Relaxed structures from a DFT study of one Sn atom on free-standing monolayer 1H-MoSe2 with O in place of one Se of the upper face

They can include metastable forms and reference structures, such as a clean host or a free molecule. Learned potentials proposed many of the starting structures, and made any amorphous part.

A slab (Mo27OSe53Sn), relaxed in r2SCAN+rVV10:
82
Lattice="14.8664 8.5831 0 -14.8664 8.5831 0 0 0 17" pbc="T T F"
Se -0.001 0.009 5.98
Se -4.963 2.874 6.204
Se -1.662 2.867 6.155
Se 1.659 2.867 6.155
Se 4.961 2.873 6.203
Se -9.912 5.731 6.2
Se -6.611 5.735 6.217
Se -3.308 5.727 6.213
Se -0.001 5.732 6.2
Se 3.306 5.727 6.212
Se 6.609 5.735 6.216
Se 9.909 5.731 6.2
Se -11.562 8.601 6.155
Se -8.262 8.597 6.212
Se -4.957 8.592 6.224
Se -1.655 8.588 6.217
Se 1.653 8.588 6.216
Se 4.954 8.593 6.224
Se 8.26 8.597 6.213
Se 11.56 8.601 6.155
Se -0.001 11.446 6.203
Se -6.604 11.453 6.217
Se -3.299 11.453 6.212
Se 3.297 11.453 6.212
Se 6.602 11.454 6.217
Se -1.646 14.309 6.155
Se 1.644 14.309 6.155
Mo -1.583 0.922 7.747
Mo 1.58 0.922 7.747
Mo -0.001 15.349 7.747
Mo -3.292 3.801 7.849
Mo -0.001 3.788 7.828
Mo 3.29 3.801 7.848
Mo -11.595 6.703 7.828
Mo 11.592 6.703 7.829
Mo -9.939 9.546 7.849
Mo 9.936 9.546 7.849
Mo -1.639 12.43 7.849
Mo 1.637 12.43 7.849
Mo -6.611 3.825 7.871
Mo 6.608 3.825 7.871
Mo -8.271 6.691 7.869
Mo -4.956 6.679 7.877
Mo -1.652 6.673 7.868
Mo 1.65 6.673 7.868
Mo 4.954 6.679 7.876
Mo 8.269 6.691 7.868
Mo -6.613 9.549 7.877
Mo -3.3 9.549 7.877
Mo -0.001 9.543 7.871
Mo 3.298 9.549 7.877
Mo 6.611 9.549 7.877
Mo -4.946 12.414 7.868
Mo 4.944 12.414 7.868
O -0.001 0.008 8.827
Se -1.606 2.773 9.487
Se 1.604 2.773 9.487
Se -4.942 2.861 9.519
Se 4.939 2.862 9.518
Se -6.618 5.733 9.53
Se -3.296 5.702 9.523
Se -0.001 5.69 9.51
Se 3.293 5.702 9.522
Se 6.615 5.733 9.529
Se -9.948 5.752 9.511
Se 9.945 5.752 9.511
Se -11.671 8.6 9.487
Se -8.29 8.599 9.523
Se -4.957 8.592 9.534
Se -1.65 8.584 9.53
Se 1.647 8.583 9.529
Se 4.954 8.592 9.533
Se 8.288 8.599 9.523
Se 11.669 8.6 9.488
Se -6.603 11.461 9.529
Se -3.284 11.476 9.523
Se -0.001 11.47 9.518
Se 3.281 11.476 9.523
Se 6.6 11.461 9.53
Se -1.592 14.403 9.488
Se 1.59 14.403 9.487
Sn -0.001 0.004 11.02

A slab (Mo27OSe53Sn), relaxed in r2SCAN+rVV10:
82
Lattice="14.8664 8.5831 0 -14.8664 8.5831 0 0 0 17" pbc="T T F"
Se 0.02 0.012 5.413
Se -1.64 2.864 5.633
Se 1.68 2.861 5.634
Se -11.549 8.608 5.634
Se 11.591 8.618 5.621
Se -1.608 14.312 5.621
Se 1.66 14.315 5.633
Se -4.943 2.875 5.674
Se 4.98 2.876 5.674
Se -9.889 5.731 5.666
Se -6.589 5.734 5.689
Se -3.286 5.727 5.683
Se 0.018 5.737 5.666
Se 3.32 5.728 5.683
Se 6.615 5.733 5.677
Se 9.925 5.731 5.674
Se -8.246 8.595 5.683
Se -4.937 8.592 5.695
Se -1.634 8.59 5.688
Se 1.671 8.593 5.689
Se 4.972 8.595 5.695
Se 8.278 8.608 5.671
Se -6.594 11.446 5.677
Se -3.273 11.449 5.672
Se 0.018 11.449 5.674
Se 3.316 11.458 5.683
Se 6.622 11.457 5.688
Mo -1.527 0.906 7.22
Mo 1.565 0.904 7.224
Mo 0.02 15.391 7.22
Mo -6.589 3.825 7.343
Mo -3.275 3.801 7.323
Mo 0.02 3.801 7.293
Mo 3.313 3.802 7.324
Mo 6.629 3.828 7.34
Mo -11.565 6.7 7.293
Mo -8.252 6.688 7.339
Mo -4.934 6.679 7.348
Mo -1.63 6.674 7.339
Mo 1.666 6.676 7.339
Mo 4.969 6.679 7.346
Mo 8.26 6.706 7.322
Mo 11.631 6.716 7.274
Mo -6.598 9.548 7.346
Mo 0.017 9.549 7.343
Mo 9.956 9.546 7.32
Mo -9.918 9.552 7.324
Mo -3.279 9.553 7.346
Mo 3.316 9.554 7.347
Mo 6.633 9.551 7.345
Mo -4.929 12.384 7.323
Mo -1.621 12.432 7.32
Mo 1.654 12.43 7.323
Mo 4.964 12.418 7.338
O 0.018 0.011 8.242
Se -1.589 2.779 8.939
Se 1.628 2.779 8.94
Se 9.965 5.754 8.939
Se -11.646 8.604 8.94
Se 11.686 8.601 8.939
Se -1.575 14.404 8.939
Se 1.612 14.401 8.939
Se -4.92 2.858 8.989
Se 4.961 2.865 8.99
Se -6.597 5.733 9.001
Se -3.274 5.703 8.994
Se 0.018 5.691 8.981
Se 3.31 5.705 8.994
Se 6.633 5.738 9.001
Se -9.929 5.754 8.981
Se -8.271 8.598 8.994
Se -4.937 8.593 9.002
Se -1.631 8.585 9
Se 1.667 8.587 9.001
Se 4.973 8.595 9.002
Se 8.306 8.597 8.994
Se -6.581 11.459 9.001
Se -3.268 11.478 8.994
Se 0.014 11.477 8.989
Se 3.302 11.48 8.994
Se 6.619 11.462 9
Sn 10.023 5.809 11.587

A slab (Mo27OSe53Sn), relaxed in r2SCAN+rVV10:
82
Lattice="14.8664 8.5831 0 -14.8664 8.5831 0 0 0 17" pbc="T T F"
Se 0.024 17.144 5.431
Se 1.689 2.834 5.647
Se 11.582 8.577 5.647
Se -1.64 2.839 5.668
Se -6.589 5.712 5.711
Se -3.288 5.716 5.693
Se 0.023 5.723 5.677
Se 3.326 5.705 5.707
Se 6.628 5.712 5.712
Se -11.549 8.583 5.658
Se -8.245 8.574 5.706
Se -4.938 8.574 5.716
Se -1.633 8.568 5.713
Se 1.676 8.571 5.712
Se 4.977 8.571 5.719
Se 8.285 8.574 5.709
Se -9.883 11.435 5.696
Se -6.586 11.431 5.712
Se -3.279 11.431 5.706
Se 0.02 11.423 5.696
Se 3.319 11.432 5.707
Se 6.622 11.43 5.712
Se 9.915 11.431 5.683
Se -4.94 14.288 5.688
Se -1.619 14.287 5.656
Se 1.66 14.286 5.655
Se 4.978 14.29 5.687
Mo 13.338 9.433 7.234
Mo -13.305 9.464 7.244
Mo 0.023 15.362 7.244
Mo -3.304 3.796 7.329
Mo 0.046 3.796 7.303
Mo 3.315 3.774 7.345
Mo -9.917 9.529 7.347
Mo 9.964 9.531 7.345
Mo -1.616 12.402 7.346
Mo 1.655 12.403 7.347
Mo -3.264 15.257 7.314
Mo 3.301 15.257 7.315
Mo -1.629 6.645 7.358
Mo -8.254 6.667 7.36
Mo -4.932 6.661 7.366
Mo 1.667 6.654 7.36
Mo 4.975 6.658 7.372
Mo 8.292 6.665 7.362
Mo -6.596 9.525 7.371
Mo -3.282 9.529 7.371
Mo 0.021 9.525 7.367
Mo 3.321 9.529 7.372
Mo 6.634 9.526 7.372
Mo -8.24 12.385 7.367
Mo -4.927 12.392 7.362
Mo 4.966 12.394 7.362
Mo 8.279 12.381 7.363
O 0.018 17.144 8.266
Se -1.595 2.765 8.928
Se -4.917 2.842 9.015
Se 1.628 2.758 8.964
Se -9.928 5.731 9.004
Se -6.596 5.711 9.02
Se -3.277 5.68 9.017
Se 0.022 5.667 9.007
Se 3.313 5.681 9.015
Se 6.636 5.711 9.024
Se -11.649 8.581 8.96
Se -8.271 8.574 9.017
Se -4.937 8.57 9.026
Se -1.629 8.557 9.021
Se 1.67 8.562 9.024
Se 4.977 8.57 9.029
Se 8.314 8.577 9.016
Se 11.69 8.575 8.966
Se -9.907 11.422 9.014
Se -6.583 11.437 9.023
Se 0.019 11.449 9.015
Se 6.622 11.439 9.023
Se -3.264 11.454 9.017
Se 3.305 11.455 9.018
Se -4.899 14.311 9.004
Se -1.572 14.373 8.961
Se 1.613 14.374 8.963
Sn -1.692 2.944 11.569

A slab (Mo27OSe53Sn), relaxed in r2SCAN+rVV10:
82
Lattice="14.8664 8.5831 0 -14.8664 8.5831 0 0 0 17" pbc="T T F"
Sn -1.704 2.898 5.51
Se -0.004 17.141 7.898
Se 1.658 2.83 8.118
Se 0 5.701 8.149
Se -11.573 8.575 8.118
Se 11.569 8.572 8.116
Se -4.96 14.28 8.148
Se -1.64 14.278 8.119
Se 1.637 14.278 8.114
Se 4.957 14.281 8.147
Se -1.664 2.829 8.162
Se -6.61 5.703 8.174
Se -3.311 5.694 8.166
Se 3.303 5.694 8.169
Se 6.606 5.702 8.171
Se -8.266 8.564 8.166
Se -4.959 8.561 8.178
Se -1.656 8.554 8.174
Se 1.653 8.558 8.172
Se 4.955 8.56 8.177
Se 8.265 8.566 8.168
Se -9.907 11.425 8.156
Se -6.607 11.421 8.171
Se -3.301 11.422 8.166
Se -0.003 11.413 8.155
Se 3.297 11.422 8.165
Se 6.603 11.421 8.171
Se 9.902 11.429 8.155
Mo 13.319 9.42 9.721
Mo -13.324 9.454 9.709
Mo 0.003 15.353 9.708
Mo -3.327 3.786 9.823
Mo 0.026 3.783 9.794
Mo 3.294 3.765 9.809
Mo -1.651 6.635 9.825
Mo 1.645 6.644 9.824
Mo 4.953 6.648 9.831
Mo -8.275 6.657 9.821
Mo -4.954 6.651 9.834
Mo 8.27 6.655 9.821
Mo -9.938 9.519 9.806
Mo -6.617 9.515 9.831
Mo -3.303 9.519 9.831
Mo -0.001 9.515 9.826
Mo 3.3 9.519 9.83
Mo 6.612 9.515 9.83
Mo 9.939 9.522 9.809
Mo -8.262 12.375 9.826
Mo -4.949 12.383 9.821
Mo -1.637 12.392 9.807
Mo 1.633 12.394 9.805
Mo 4.945 12.384 9.82
Mo 8.257 12.372 9.828
Mo -3.286 15.248 9.778
Mo 3.28 15.246 9.774
O 0.007 17.131 10.738
Se -1.613 2.747 11.415
Se 1.616 2.742 11.435
Se -11.666 8.567 11.421
Se 11.656 8.564 11.434
Se -1.594 14.363 11.422
Se 1.594 14.362 11.423
Se -6.62 5.702 11.483
Se -3.299 5.682 11.49
Se 0.001 5.668 11.477
Se 3.292 5.671 11.477
Se 6.615 5.701 11.483
Se -8.293 8.565 11.477
Se -4.96 8.563 11.488
Se -1.651 8.552 11.482
Se 1.649 8.555 11.484
Se 4.955 8.561 11.487
Se 8.289 8.565 11.475
Se -9.927 11.411 11.475
Se -6.604 11.428 11.482
Se -3.287 11.445 11.477
Se -0.002 11.439 11.474
Se 3.283 11.445 11.475
Se 6.597 11.428 11.483
Se 9.914 11.41 11.486
Se -4.922 14.301 11.464
Se 4.916 14.303 11.463

A slab (Mo27OSe53Sn), relaxed in r2SCAN+rVV10:
82
Lattice="14.8664 8.5831 0 -14.8664 8.5831 0 0 0 17" pbc="T T F"
Sn 11.521 8.593 5.51
Se -14.848 8.573 7.899
Se -1.641 2.835 8.117
Se 1.68 2.838 8.12
Se 0.018 5.712 8.15
Se -11.548 8.583 8.115
Se -4.938 14.289 8.149
Se -1.623 14.289 8.118
Se 1.653 14.291 8.119
Se 4.976 14.29 8.148
Se -6.591 5.711 8.172
Se -3.287 5.699 8.169
Se 3.323 5.704 8.167
Se 6.628 5.713 8.175
Se -8.245 8.574 8.167
Se -4.937 8.569 8.179
Se -1.637 8.568 8.173
Se 1.67 8.568 8.173
Se 4.971 8.571 8.179
Se 8.279 8.577 8.167
Se 11.583 8.583 8.162
Se -9.887 11.436 8.156
Se -6.587 11.429 8.173
Se -3.281 11.432 8.17
Se 0.017 11.424 8.157
Se 3.315 11.433 8.167
Se 6.621 11.43 8.174
Se 9.919 11.433 8.156
Mo -1.5 0.895 9.722
Mo -13.296 9.46 9.709
Mo 0.015 15.369 9.71
Mo -6.588 3.803 9.829
Mo -3.279 3.771 9.81
Mo 0.016 3.778 9.78
Mo 3.314 3.779 9.808
Mo -11.566 6.676 9.775
Mo -8.254 6.666 9.821
Mo -4.936 6.656 9.832
Mo -1.63 6.65 9.822
Mo 1.667 6.651 9.822
Mo 4.969 6.658 9.832
Mo 8.293 6.669 9.825
Mo -9.918 9.529 9.807
Mo -6.595 9.523 9.832
Mo -3.283 9.527 9.832
Mo 0.017 9.524 9.827
Mo 3.316 9.53 9.832
Mo 6.628 9.522 9.834
Mo 9.923 9.545 9.824
Mo -8.242 12.383 9.827
Mo -4.933 12.393 9.825
Mo -1.615 12.405 9.81
Mo 1.652 12.404 9.807
Mo 4.962 12.394 9.822
Mo -3.265 15.226 9.795
O -14.834 8.568 10.74
Se -1.59 2.763 11.435
Se 1.629 2.755 11.424
Se -11.643 8.578 11.424
Se 11.679 8.58 11.415
Se -1.568 14.369 11.436
Se 1.612 14.376 11.422
Se -4.926 2.848 11.487
Se -6.6 5.713 11.484
Se -3.275 5.679 11.476
Se 0.019 5.669 11.465
Se 3.31 5.681 11.479
Se 6.633 5.71 11.483
Se -8.272 8.574 11.477
Se -4.938 8.568 11.489
Se -1.631 8.561 11.485
Se 1.666 8.562 11.484
Se 4.969 8.57 11.489
Se 8.295 8.572 11.49
Se -9.909 11.421 11.475
Se -6.586 11.435 11.485
Se 0.018 11.448 11.476
Se 6.617 11.439 11.484
Se -3.267 11.454 11.478
Se 3.301 11.456 11.478
Se -4.91 14.305 11.477
Se 4.936 14.314 11.464

A slab (Mo27OSe53Sn), relaxed in r2SCAN+rVV10:
82
Lattice="14.8664 8.5831 0 -14.8664 8.5831 0 0 0 17" pbc="T T F"
Sn -0.029 0.03 5.398
Se -0.001 0.023 8.025
Se -1.667 2.872 8.234
Se 1.665 2.872 8.233
Se -11.567 8.624 8.233
Se 11.566 8.624 8.233
Se -1.635 14.322 8.233
Se 1.634 14.322 8.233
Se -4.965 2.889 8.273
Se 4.963 2.889 8.273
Se -9.913 5.746 8.265
Se -6.61 5.748 8.287
Se -3.307 5.74 8.282
Se -0.001 5.743 8.266
Se 3.305 5.74 8.282
Se 6.608 5.748 8.287
Se 9.912 5.746 8.265
Se -8.263 8.61 8.282
Se -4.956 8.606 8.294
Se -1.654 8.603 8.287
Se 1.653 8.603 8.287
Se 4.955 8.606 8.294
Se 8.261 8.611 8.282
Se -6.604 11.467 8.287
Se -3.299 11.467 8.282
Se -0.001 11.457 8.273
Se 3.298 11.467 8.282
Se 6.603 11.467 8.287
Mo -1.57 0.929 9.838
Mo 1.568 0.929 9.837
Mo -0.001 15.377 9.837
Mo -6.609 3.838 9.942
Mo -3.297 3.816 9.924
Mo -0.001 3.806 9.894
Mo 3.295 3.816 9.924
Mo 6.608 3.838 9.942
Mo -11.59 6.714 9.893
Mo -8.272 6.703 9.937
Mo -4.955 6.693 9.947
Mo -1.65 6.686 9.937
Mo 1.649 6.686 9.937
Mo 4.953 6.693 9.946
Mo 8.271 6.703 9.936
Mo 11.589 6.714 9.894
Mo -9.934 9.564 9.924
Mo -6.614 9.561 9.946
Mo -3.3 9.564 9.946
Mo -0.001 9.558 9.942
Mo 3.299 9.564 9.946
Mo 6.612 9.561 9.946
Mo 9.933 9.564 9.924
Mo -4.946 12.429 9.936
Mo -1.638 12.438 9.924
Mo 1.636 12.438 9.924
Mo 4.945 12.429 9.936
O -0.001 0.023 10.815
Se -1.614 2.799 11.548
Se 1.613 2.799 11.548
Se -11.656 8.615 11.548
Se 11.654 8.615 11.548
Se -1.599 14.403 11.548
Se 1.597 14.403 11.548
Se -4.943 2.876 11.59
Se 4.941 2.876 11.59
Se -6.618 5.747 11.599
Se -3.295 5.718 11.594
Se -0.001 5.701 11.578
Se 3.293 5.718 11.593
Se 6.617 5.747 11.599
Se -9.95 5.767 11.578
Se 9.948 5.767 11.578
Se -8.288 8.611 11.593
Se -4.956 8.606 11.602
Se -1.65 8.596 11.599
Se 1.648 8.596 11.599
Se 4.955 8.606 11.602
Se 8.286 8.611 11.593
Se -6.601 11.474 11.599
Se -3.286 11.489 11.593
Se -0.001 11.483 11.59
Se 3.285 11.489 11.593
Se 6.599 11.474 11.599

A slab (Mo27OSe53Sn), relaxed in r2SCAN+rVV10:
82
Lattice="14.8664 8.5831 0 -14.8664 8.5831 0 0 0 17" pbc="T T F"
Se 0.063 0.238 6.561
Se -2.107 14.035 6.582
Se 1.664 3.191 6.654
Se -1.674 2.917 6.809
Se 4.921 2.868 6.844
Se -0.042 5.851 6.827
Se -11.62 8.569 6.834
Se 1.873 14.227 6.816
Se 5.158 14.18 6.79
Se -6.561 5.667 6.886
Se -3.317 5.718 6.869
Se 6.536 5.718 6.877
Se 9.731 5.663 6.862
Se 3.299 5.832 6.856
Se -8.293 8.544 6.87
Se -5.023 8.525 6.88
Se -1.705 8.601 6.874
Se 1.636 8.641 6.885
Se 4.962 8.606 6.894
Se 8.265 8.556 6.895
Se 11.596 8.569 6.878
Se -3.455 11.323 6.87
Se -6.697 11.396 6.876
Se -0.045 11.445 6.89
Se 3.338 11.428 6.889
Se 6.659 11.38 6.894
Se 9.923 11.404 6.883
Mo 1.578 1.433 8.332
Mo -1.535 1.009 8.422
Mo -0.006 3.932 8.447
Mo 1.371 16.167 8.366
Mo -3.29 3.809 8.519
Mo 6.533 3.801 8.531
Mo 3.276 3.901 8.483
Mo -8.21 6.624 8.542
Mo -4.955 6.636 8.548
Mo 8.167 6.647 8.549
Mo 11.361 6.597 8.514
Mo -1.685 6.704 8.526
Mo 1.623 6.731 8.52
Mo 4.929 6.708 8.547
Mo -9.949 9.545 8.494
Mo -6.673 9.491 8.541
Mo -3.395 9.465 8.546
Mo -0.05 9.548 8.538
Mo 9.945 9.502 8.539
Mo -5.072 12.339 8.54
Mo -1.826 12.251 8.53
Mo 1.656 12.337 8.531
Sn -0.742 14.835 8.495
Mo 3.641 15.054 8.504
Mo 6.631 9.507 8.564
Mo 3.312 9.55 8.554
Mo 5.035 12.358 8.552
Mo 8.292 12.352 8.554
O 0.164 0.371 9.401
Se -11.737 8.583 10.035
Se -1.588 2.85 10.131
Se 11.705 8.569 10.113
Se 1.777 14.331 10.147
Se 4.872 2.849 10.162
Se 1.605 3.033 10.185
Se -6.568 5.676 10.215
Se -3.292 5.695 10.198
Se 6.532 5.7 10.211
Se 9.762 5.671 10.209
Se -0.032 5.775 10.168
Se 3.268 5.77 10.183
Se -5.028 8.529 10.213
Se -8.337 8.563 10.182
Se -1.697 8.582 10.201
Se 1.623 8.613 10.193
Se 4.953 8.592 10.222
Se 8.291 8.552 10.213
Se -3.445 11.334 10.211
Se -6.708 11.4 10.201
Se 3.316 11.45 10.209
Se 6.658 11.391 10.227
Se 9.96 11.402 10.196
Se -0.047 11.452 10.177
Se -9.752 5.629 10.283
Se -2.066 14.06 10.439

A slab (Mo27OSe53Sn), relaxed in r2SCAN+rVV10:
82
Lattice="14.8664 8.5831 0 -14.8664 8.5831 0 0 0 17" pbc="T T F"
Se 14.468 8.38 6.572
Se 3.295 5.99 6.922
Se -8.036 8.461 6.926
Se 11.359 8.527 6.877
Se -1.823 14.163 6.865
Se 1.613 14.294 6.947
Se -1.669 2.845 6.956
Se 1.691 3.105 6.988
Se -9.86 5.697 6.995
Se -6.545 5.658 7.002
Se -3.28 5.696 7.006
Se 6.54 5.717 7.007
Se 9.791 5.666 6.959
Se -0.004 5.803 6.992
Se -11.296 8.517 6.961
Se -4.898 8.534 7.009
Se -1.656 8.594 6.994
Se 8.171 8.567 6.979
Se 1.618 8.685 7
Se 4.933 8.67 7.008
Se -6.657 11.407 7.008
Se -3.375 11.389 6.979
Se 9.896 11.413 6.983
Se -0.047 11.456 6.979
Se 3.282 11.487 7.002
Se 6.604 11.452 6.997
Se 4.878 2.837 7.08
Sn -13.824 8.942 8.542
Mo 13.016 9.411 8.496
Mo -0.245 15.145 8.493
Mo -3.298 3.758 8.635
Mo -0.069 3.9 8.636
Mo 11.466 6.625 8.566
Mo 8.189 6.666 8.645
Mo 9.835 9.487 8.624
Mo -5.01 12.361 8.645
Mo -1.742 12.369 8.623
Mo 1.593 12.434 8.633
Mo 3.321 15.183 8.632
Mo 3.074 1.796 8.674
Mo 6.589 3.818 8.673
Mo 3.268 4.283 8.675
Mo -8.164 6.622 8.67
Mo -4.918 6.628 8.672
Mo -1.648 6.704 8.662
Mo 1.644 6.806 8.669
Mo 4.936 6.778 8.675
Mo -9.527 9.309 8.676
Mo -6.534 9.487 8.676
Mo -3.294 9.519 8.665
Mo -0.039 9.585 8.66
Mo 3.271 9.608 8.671
Mo 6.587 9.569 8.665
Mo 4.962 12.403 8.661
Mo 8.274 12.357 8.661
O 14.364 8.32 9.662
Se -1.633 2.715 10.225
Se 1.517 14.387 10.23
Se 4.88 2.837 10.276
Se 1.658 3.088 10.323
Se -6.546 5.646 10.337
Se -3.267 5.66 10.312
Se 6.569 5.729 10.324
Se 9.859 5.705 10.277
Se -0.012 5.775 10.32
Se -11.334 8.498 10.34
Se -4.888 8.537 10.337
Se 11.491 8.516 10.253
Se -1.652 8.596 10.334
Se 8.217 8.567 10.314
Se 1.608 8.692 10.337
Se 4.939 8.678 10.336
Se -6.631 11.427 10.324
Se -3.351 11.431 10.313
Se 9.925 11.384 10.299
Se -0.057 11.496 10.3
Se 3.257 11.517 10.313
Se 6.607 11.455 10.331
Se -1.765 14.283 10.261
Se 4.974 14.288 10.314
Se 3.29 5.99 10.428
Se -8.04 8.458 10.426

A slab (Mo27OSe53Sn), relaxed in r2SCAN+rVV10:
82
Lattice="14.8664 8.5831 0 -14.8664 8.5831 0 0 0 17" pbc="T T F"
Se 0.002 0.637 6.26
Se -2.164 13.829 6.458
Se 11.397 8.676 6.82
Se 1.703 3.007 6.924
Se -1.758 3.062 6.914
Se 9.702 5.645 6.984
Se -5.021 2.912 7.064
Se 3.303 5.731 7.123
Se 6.529 5.657 7.129
Se -3.349 5.79 7.107
Se -0.014 5.806 7.057
Se 8.173 8.548 7.075
Se -1.674 8.593 7.133
Se 1.665 8.583 7.132
Se -3.419 11.298 7.075
Se 0.066 11.412 7.107
Se -6.604 5.719 7.192
Se -11.559 8.452 7.175
Se -8.304 8.537 7.223
Se -5.022 8.557 7.184
Se 4.946 8.553 7.15
Se -9.934 11.361 7.153
Se -6.689 11.369 7.153
Se 3.345 11.425 7.203
Se 6.609 11.41 7.172
Se 5.076 14.226 7.183
Sn -0.77 15.656 7.166
Se 1.817 14.297 7.285
Mo -1.669 1.045 8.372
Mo 11.474 6.681 8.43
Mo 1.5 1.085 8.502
Mo -0.023 3.834 8.619
Mo 9.895 9.53 8.644
Mo -1.68 12.327 8.615
Mo -3.328 3.84 8.704
Mo 3.262 3.795 8.748
Mo 8.214 6.636 8.734
Mo -4.995 12.381 8.73
Mo 4.937 6.645 8.806
Mo -4.952 6.665 8.838
Mo -1.667 6.676 8.764
Mo 1.635 6.667 8.769
Mo -9.996 9.485 8.836
Mo -3.342 9.511 8.808
Mo 0 9.526 8.783
Mo 3.316 9.488 8.82
Mo 6.612 9.491 8.802
Mo -8.309 12.358 8.813
Mo 8.271 12.367 8.814
Mo -8.222 6.627 8.887
Mo -6.65 9.509 8.86
Mo 1.682 12.347 8.862
Mo 5.022 12.352 8.876
Mo 3.517 15.059 8.924
Mo 0.827 15.619 9.18
O -0.078 0.204 9.438
Se -1.468 14.46 10.028
Se 11.698 8.553 10.108
Se -1.635 2.757 10.226
Se 1.541 2.795 10.318
Se -4.858 14.351 10.287
Se -3.273 5.676 10.44
Se -0.022 5.658 10.377
Se 3.26 5.676 10.436
Se -11.887 8.53 10.36
Se 8.33 8.543 10.387
Se -1.656 8.567 10.443
Se 9.967 11.37 10.384
Se -3.287 11.5 10.376
Se -0.092 11.455 10.402
Se 4.868 2.826 10.46
Se -6.547 5.668 10.513
Se 6.606 5.696 10.452
Se 1.629 8.55 10.453
Se 4.969 8.533 10.476
Se -8.329 8.571 10.52
Se -4.965 8.577 10.505
Se 3.336 11.351 10.499
Se 6.671 11.361 10.5
Se -6.613 11.461 10.46
Se 5.11 14.203 10.618
Se 1.884 14.066 10.74
